Calculated properties

Crystal & Space group & Functional & Remark & Lowest ω_opt(Γ) (< 0 if imaginary) [cm^-1] \\
\hline
lanthanum lutetium oxide (LaLuO3) & R-3c, No. 167 & SevenNet-l3i5+D3(BJ) (machine-learned potential) & - & -92.39 \\
BaLi4Y4 & I4/mmm, No. 139 & r2SCAN meta-GGA & - & -67.46 \\
C4F6 & R-3m, No. 166 & r²SCAN+D3(BJ) & - & -47.32 \\
C48H20Cl4 & P-1, No. 2 & PET-MAD-S 1.6+D3(BJ) (machine-learned potential) & doubtful: the cell isn't fully relaxed & 38.54 \\
Ca2LaTaO6 & R-3, No. 148 & SOGGA & - & 117.5 \\
BeCdSi2As4 & I-4 & MACE-MPA-0 (machine-learned potential) & - & 68.50 \\
Au2ZnGa3 & Pn-3m, No. 224 & HSE06 hybrid DFT & - & 53.70 \\
Co5Al7 & Amm2 & MACE-MPA-0 (machine-learned potential) & - & 78.03 \\